Crystal & Symmetry & Case & Functional & Remark & Result \\
\hline
rock-salt PbSe & Fm-3m, No. 225 & N_i center & HSE & a lower state may be missing; spin-orbit coupling matters here, and is left out; may be too deep; this method missed its lab check & transition level ε(0/-) measured from the VBM 0.01 eV; transition level ε(0/-) measured down from the CBM 0.71 eV \\
ordered Ga0.75Al0.25P & P-43m, No. 215 & Pt_Al center, an ordered alloy & DD-RSH-CAM & spin-orbit coupling matters here, and is left out; less sure for a partly filled d or f shell; a lower state may be missing; a charge may not be stable & transition level ε(+/0) measured from the VBM 0.83 eV; transition level ε(+/0) measured down from the CBM 1.55 eV; transition level ε(0/-) measured from the VBM 1.00 eV; transition level ε(0/-) measured down from the CBM 1.38 eV \\
C & Fd-3m & As on C's site next to a vacancy of C, net spin 2 μB at charge +1 and 1 μB at charge 0 & DD-r2SCAN & - & transition level ε(+/0) measured from the VBM 0.70 eV; transition level ε(+/0) measured down from the CBM 4.88 eV \\
ordered In0.125Al0.875N & Cm, No. 8 & Na_In center, an ordered alloy & HSE & the host's gap may be too narrow & transition level ε(0/-) measured from the VBM 1.44 eV; transition level ε(0/-) measured down from the CBM 3.10 eV \\
rutile TiO2 & P42/mnm, No. 136 & Re_Ti center, net spin 0 μB at charge +3 and 1 μB at charge +2 & DD-r2SCAN & depends on the cell's size & transition level ε(3+/2+) measured from the VBM 1.89 eV; transition level ε(3+/2+) measured down from the CBM 1.58 eV \\
B4C & Cm, No. 8 & P_i center & DD-RSH-CAM & a lower state may be missing; this method missed its lab check & transition level ε(3+/+) measured from the VBM 0.60 eV; transition level ε(3+/+) measured down from the CBM 3.42 eV; transition level ε(+/0) measured from the VBM 1.37 eV; transition level ε(+/0) measured down from the CBM 2.65 eV \\
ordered AlSb0.5As0.5 & P-4m2, No. 115 & H_i center, an ordered alloy & r2SCAN+rVV10 with HSE06 band edges & a lower state may be missing; spin-orbit coupling matters here, and is left out & transition level ε(+/-) measured from the VBM 0.59 eV; transition level ε(+/-) measured down from the CBM 0.74 eV \\
NO group replacing one S atom in a suspended 1T-HfS2 monolayer & - & - & rev-vdW-DF2 & such values missed their lab check & transition level ε(0/-) measured from the VBM 0.05 eV; transition level ε(0/-) measured down from the CBM 1.18 eV; CTL (0/-1) w.r.t. vacuum -6.47 eV \\
alpha-quartz SiO2 & P3221 & interstitial B, net spin 1 μB at charge 0 and 0 μB at charge -1, in a metastable form at charge -1 & DD-r2SCAN & one charge is never the lowest (negative U) & transition level ε(0/-) measured from the VBM 8.03 eV; transition level ε(0/-) measured down from the CBM 2.55 eV \\
β-Si3N4 & - & H_i–Vac_N pair, on the N site with 3 Si neighbours at a mean 1.74 Å, net spin 0 μB at charge -2 and 1 μB at charge -3 & DD-r2SCAN & - & transition level ε(2-/3-) measured from the VBM 6.23 eV; transition level ε(2-/3-) measured down from the CBM 0.72 eV \\
substitutional Co–Te vacancy complex, with Co at the Mo site, in freestanding monolayer 2H-MoTe2 & - & - & rev-vdW-DF2 & such values missed their lab check & transition level ε(+/0) measured from the VBM 0.03 eV; transition level ε(+/0) measured down from the CBM 1.07 eV; CTL (+1/0) w.r.t. vacuum -5.05 eV; transition level ε(0/-) measured from the VBM 0.63 eV; transition level ε(0/-) measured down from the CBM 0.47 eV; CTL (0/-1) w.r.t. vacuum -4.45 eV \\
polar orthorhombic HfO2 & Pca21, No. 29 & Zr_Hf–Mg_Hf pair, in its lowest form at each charge & DD-r2SCAN & its two charges lie on unlike sites or axes; not checked against measurements & transition level ε(0/2-) measured from the VBM 1.69 eV; rate of change with pressure of ET − EV for the (0/-2) level 0 meV/GPa; pressure coefficient of EC − ε(0/-2) 11 meV/GPa \\
Si2CN4 & Aea2, No. 41 & Bi_Si center & r2SCAN with HSE06 band edges & spin-orbit coupling matters here, and is left out; the carriers may be the host's own; a charge may not be stable; the host's gap may be too narrow; this method missed its lab check & transition level ε(-/2-) measured from the VBM 5.12 eV; transition level ε(-/2-) measured down from the CBM 0.65 eV \\
bixbyite In2O3 & Ia-3 & Ga on In's site next to N on O's site, in its lowest form at each charge & r²SCAN & its two charges lie on unlike sites or axes; not checked against measurements & transition level ε(0/-) measured from the VBM 1.40 eV; rate of change with pressure of ET − EV for the (0/-1) level 5 meV/GPa; pressure coefficient of EC − ε(0/-1) 28 meV/GPa \\
w-AlN & - & Y_Al–C_N pair, in its lowest form at each charge & HSE & its two charges lie on unlike sites or axes; not checked against measurements & transition level ε(3+/0) measured from the VBM 0.66 eV; rate of change with pressure of ET − EV for the (+3/0) level -7 meV/GPa; pressure coefficient of EC − ε(+3/0) 51 meV/GPa \\
interstitial O in amorphous In-Ga-O with an In/Ga atomic ratio of 1/5 & - & at a site where it rests at charge 0 as a peroxide ion, with O bonded to Ga at 1.87 Å, Ga at 2.12 Å, and O bonded to Ga at 1.89 Å & HSE & a learned potential made the glass; not checked against measurements, and a related check on crystals missed; one site in one model; includes a lasting rearrangement of the glass & transition level ε(0/2-) measured from the VBM 1.70 eV \\
HfSiO4 & I41/amd, No. 141 & Si_Hf–Si_Hf pair, in its lowest form at each charge & r²SCAN & not checked against measurements & transition level ε(0/2-) measured from the VBM 3.27 eV; rate of change with pressure of ET − EV for the (0/-2) level 70 meV/GPa; pressure coefficient of EC − ε(0/-2) -45 meV/GPa \\
monoclinic ZrO2 & P21/c, No. 14 & C_i center, net spin 1 μB at charge -3 and 0 μB at charge -4, in a metastable form at charge -4 & HSE & one charge is never the lowest (negative U); the same atoms are lower as another defect & transition level ε(3-/4-) measured from the VBM 4.24 eV; transition level ε(3-/4-) measured down from the CBM 1.05 eV \\
ordered Hf0.5Zr0.5O2 & Pc, No. 7 & N_O center, on the O site with 2 Hf + 2 Zr neighbours at a mean 2.19 Å, and after taking an electron on the O site with 2 Hf + 2 Zr neighbours at a mean 2.19 Å, net spin 0 μB at charge +5 and 1 μB at charge +4, in a metastable form at charge +4 & HSE & it has rearranged away from the named sites; one charge is never the lowest (negative U); an unsure charge correction; a lower structure may be missing & transition level ε(5+/4+) measured from the VBM 3.88 eV; transition level ε(5+/4+) measured down from the CBM 1.74 eV \\
wurtzite beryllia & - & beryllium-site silver & DD-RSH-CAM & less sure for a partly filled d or f shell; the carriers may be the host's own; a charge may not be stable; the host's gap may be too wide; this method missed its lab check & transition level ε(3+/2+) measured from the VBM 0.51 eV; transition level ε(3+/2+) measured down from the CBM 11.16 eV; transition level ε(2+/+) measured from the VBM 1.55 eV; transition level ε(2+/+) measured down from the CBM 10.11 eV \\
Al on Mo's site beside a vacancy of S in free-standing monolayer 2H-MoS2 & - & - & r2SCAN+rVV10 & such values missed their lab check & transition level ε(-/2-) measured from the VBM 2.18 eV; transition level ε(-/2-) measured down from the CBM -0.41 eV; CTL (-1/-2) w.r.t. vacuum -3.98 eV \\
paratellurite (TeO2) & - & Au_i center & G0W0@r2SCAN + r2SCAN relaxation energies & a lower state may be missing; spin-orbit coupling matters here, and is left out; less sure for a partly filled d or f shell; the carriers may be the host's own; the host's gap may be too narrow; not converged with the cell's size; not checked against measurements & transition level ε(+/-) measured from the VBM 2.63 eV \\
beta-Ga2O3 & - & Vac_O–Be_Ga pair, on the Ga site with 4 O neighbours at a mean 1.84 Å and the O site with 3 Ga neighbours at a mean 1.91 Å, net spin 1 μB at charge 0 and 0 μB at charge -1, in a metastable form at charge -1 & HSE & one charge is never the lowest (negative U) & transition level ε(0/-) measured from the VBM 3.79 eV; transition level ε(0/-) measured down from the CBM 0.42 eV \\
c-Si & - & Cl_i–As_Si pair, net spin 1 μB at charge +1 and 0 μB at charge 0, in a metastable form at charge +1 & r²SCAN & it has rearranged away from the named sites; one charge is never the lowest (negative U); one charge would lose its carrier to a band; this method missed its lab check & transition level ε(+/0) measured from the VBM -0.02 eV; transition level ε(+/0) measured down from the CBM 0.79 eV \\